DFT results

HISS predicts that molybdenum aluminum antimonide (Mo2AlSb3) [P-4m2, #115] (keeping the Nb2AlSb3 lattice) has a calculated E_gap of 0.00 eV.